Calculated properties

| compound | case | functional | result |
|---|---|---|---|
| fluorinated cubic bixbyite In₂O₃(111) with 3.4 bridging F/nm² | recoil ejection of O from the surface, one run with a 7.707 eV kick on the O atom 0.63 Å under the highest atom, 3-fold O-In bonded to the surface, 25° from the outward normal at a random open azimuth, 1.78 nm² surface cell at 0 K | r²SCAN molecular dynamics | magnetic moment within the O's atomic spheres (at 6.69 fs) 0.00 μB; magnetic moment within the O's atomic spheres (at 13.16 fs) 0.00 μB; magnetic moment within the O's atomic spheres (at 21.05 fs) 0.69 μB; magnetic moment within the O's atomic spheres (at 32.16 fs) 1.17 μB; magnetic moment within the O's atomic spheres (at 47.5 fs) 1.32 μB; magnetic moment within the O's atomic spheres (at 67.94 fs) 1.44 μB |
| uncovered rutile TiO₂(110) surface | recoil ejection of O from the surface, outermost O atom with 2 O-Ti bonds to the surface, 8.89 eV recoil along the outward surface normal, 1.15 nm² cell, 0 K, single trajectory | r²SCAN molecular dynamics | magnetic moment within the O's atomic spheres (at 5.4 fs) 0.00 μB; magnetic moment within the O's atomic spheres (at 12.06 fs) 0.64 μB; magnetic moment within the O's atomic spheres (at 21.29 fs) 0.96 μB; magnetic moment within the O's atomic spheres (at 31.62 fs) 1.22 μB; magnetic moment within the O's atomic spheres (at 48.28 fs) 1.34 μB |